Crystal  Symmetry  Case  Theory  Remark  Result
B1 magnesium oxide  -  Os on the Mg site, charge 0, atom: Mg with 6 O at 2.10 to 2.11 Å, 3.0 Å from the defect  r2SCAN meta-GGA  -  ground-state Bader charge of Mg 1.67 e; defect-induced change in the Bader charge on magnesium 0.00 e
wurtzite gallium nitride  -  Mg–F complex (Mg_Ga–F_i), charge 0, atom: Mg with 1 F at 1.86 Å, 4 N at 1.98 to 2.38 Å and 2 Ga at 2.71 Å, part of the defect  r2SCAN meta-GGA  -  ground-state Bader charge of Mg 1.62 e
interstitial Mg in amorphous WO3  -  charge q = +2, average of all cells  r2SCAN meta-GGA  a learned potential made the glass  Bader charge of Mg at the start of migration 1.79 e; initial-state total magnetic moment for migration 0.0 Bohr magnetons; d_min(Mg–X), X = any atom, migration initial state 1.96 Å; lattice strain energy of the amorphous network before the migration jump 1.54 eV
baddeleyite-type hafnium oxide  -  Mg–Sc complex (Mg_Hf–Sc_Hf), charge -1, atom: Mg with 7 O at 2.03 to 2.30 Å, part of the defect  r2SCAN meta-GGA  -  ground-state Bader charge of Mg 1.71 e
Mo3Al  Pm-3n  Mg migration by the vacancy mechanism, on Mo's site, paired with a vacancy of Mo  r2SCAN meta-GGA  -  q_Bader(Mg) at the transition state 1.54 e; transition-state magnesium magnetic moment 0 Bohr magnetons; relaxation volume at the saddle point 2.5 Å^3; minimum Mg-Mo distance at the transition state 2.59 Å; minimum Mg-Al distance at the transition state 2.69 Å
dinickel silicide  #62  vacancy-assisted Mg migration, Ni-substitutional, in a pair with V_Ni, axes chosen so that c > a > b  r2SCAN meta-GGA  -  Bader charge of Mg in the lowest-energy configuration 1.63 e; Mg magnetic moment in the lowest-energy configuration 0 Bohr magnetons; defect relaxation volume in the ground state 2.0 Å^3; shortest Mg-Ni distance in the lowest-energy state 2.55 Å; shortest Mg-Si distance in the lowest-energy state 2.57 Å
iridium oxide  #136  diffusion of interstitial Mg  r2SCAN meta-GGA  a structure wasn't relaxed in its final electronic state  q_Bader(Mg) at the transition state 1.72 e; transition-state magnesium magnetic moment 0 Bohr magnetons; relaxation volume at the saddle point 11.0 Å^3; minimum Mg-O distance at the transition state 1.92 Å
an extra Mg atom in amorphous W50Si20N30  -  relaxed from the largest voids, mean over sites  r2SCAN meta-GGA  a learned potential made the glass  atoms-in-molecules (AIM) charge on Mg at the saddle of the easiest diffusion jump 1.66 e; Bader volume of Mg at the saddle point of the lowest-barrier hop 4.9 Å^3; local moment on the Mg atom at the top of the lowest migration barrier 0 Bohr magnetons; nearest-neighbour distance of Mg at the saddle point of the lowest-barrier hop 2.01 Å
rhombohedral LaAlO3  R-3c  Hf on Al's site next to Mg on Al's site, charge 0, atom: Mg with 6 O at 1.95 to 2.01 Å, part of the defect  r2SCAN meta-GGA  -  ground-state Bader charge of Mg 1.66 e
4H-silicon carbide  -  Mg–P complex (Mg_Si–P_C), 4H polytype, charge -1, on the C site with 4 Si at 1.89 Å and the Si site with 4 C at 1.88 to 1.89 Å, atom: Mg with 4 C at 2.04 to 2.58 Å and 1 P at 2.32 Å, part of the defect  r2SCAN meta-GGA  -  ground-state Bader charge of Mg 1.56 e
interstitial Mg in amorphous Ti47N33O20  -  relaxed from the largest voids, site-averaged  r2SCAN meta-GGA  a learned potential made the glass  atoms-in-molecules (AIM) charge on Mg at the saddle of the easiest diffusion jump 1.71 e; Bader volume of Mg at the saddle point of the lowest-barrier hop 5.0 Å^3; local moment on the Mg atom at the top of the lowest migration barrier 0 Bohr magnetons; nearest-neighbour distance of Mg at the saddle point of the lowest-barrier hop 1.91 Å